Crystal  Space group  Method  Result
BeCN2  R3m  r2SCAN  ε(0) 7
tetragonal In1 Li1 Po2  I-42d, no. 122  HSE06  calculated band gap E_g 1.3 eV